Calculated properties

amorphous InGaZnO4 (cooled at 270 K/ps), O atom (bonded to 1 In, 1 Ga and 1 Zn; to 2 In, 1 Ga and 1 Zn without the defect; 3.10 Å from the defect) at an O vacancy (charge +2; the missing O was bonded to 1 In, 1 Ga and 1 Zn; nearest metals Zn at 2.1 Å, In at 2.5 Å, Ga at 3.0 Å, Ga at 3.1 Å and Ga at 3.5 Å)
functional: r²SCAN
remark: such values missed their lab check; a learned potential made the glass
¹⁷O QCC (C_Q): 5.88 MHz
EFG tensor asymmetry: 0.13